WMoS2Se2 (space group P-6m2), +0.75% uniaxial strain along [1-100] / GFN1-xTB (tight binding) / hole mass (harmonic mean over directions) 1.035 m_e / energy relative to the unstrained cell 0.496 meV/atom / uniaxial stress, positive in tension 1.158 GPa
Rb2AgSb (rubidium silver antimonide) (space group Cmcm), +1.6% biaxial strain in the (100) plane / HSE06@PBE / theoretical band gap 1.75 eV
Ti8Si5Ge3 (space group P2/m), +1% uniaxial strain along [001] / r2SCAN / density of states within about 0.4 eV of the Fermi level 0.509 states/eV per atom
intermetallic GaAlBi2 (space group P-4m2) / r²SCAN+rVV10 / bulk modulus 46 GPa
HfZrGe2S8 (space group P2) / HSE06@PBE / theoretical smallest direct gap 2.119 eV
CuAlI4, sheet, -0.5% biaxial strain in its plane / PBE+D3(BJ) / lowest optical phonon at the zone centre (negative if imaginary) -121.3 cm⁻¹
MgAl2SiO6 (space group P-3m1), +3% biaxial strain in the (0001) plane / r2SCAN / hole mass (harmonic mean over directions) 1.378 m_e
Sc2InGaN4 (space group I4/mmm), +3% biaxial strain in the (001) plane / MACE-MPA-0 (machine-learned potential) / volume 11.9 Å³ per atom